| crystal | case | functional | indium-115 quadrupole coupling constant eQV_zz/h [MHz] | Voronoi spin population of the atom [electrons] |
|---|---|---|---|---|
| cubic indium(III) oxide | Mo_In–Si_In complex, charge +2, spin 1, on the In site with 6 O at a mean 2.19 Å and the In site with 6 O at a mean 2.19 Å, about C1 symmetry, nucleus: In with 6 O at 2.11 to 2.35 Å, 3.42 Å from the atom with the most spin | r²SCAN on HSE06 geometries | 210 | 0.008 |